Computed values

RPBE//rev-vdW-DF2 gives W(CH3)* + O* -> W(CH2)* + OH* on W (110) (remark: this method puts whole depositions too far uphill) an energy change of the surface reaction, each species adsorbed on its own of 1.32 eV. optB88-vdW//rev-vdW-DF2 gives cleavage of hydrogen from surface-bound CH3O, with HCHO and H both staying adsorbed, on Mo3Si(110) terminated by silicon (remark: not checked against measurements) an energy change of the surface reaction, each species adsorbed on its own of 0.83 eV. optB88-vdW//rev-vdW-DF2 predicts that the reaction Ir(MeCp)* + O* → Ir(cyclo[C(CH2)CHCHCHCH])* + OH* on Ir(211) (remark: this method puts whole depositions too far uphill) has an energy change of the surface reaction, each species adsorbed on its own of -0.54 eV. r2SCAN+rVV10//rev-vdW-DF2 predicts that Ir(C2H4)F5* dissociation into IrF5* and C2H4* on the Al/Ir-terminated IrAl(110) surface (remark: this method puts whole depositions too far uphill) has an energy change of the surface reaction, each species adsorbed on its own of -1.18 eV.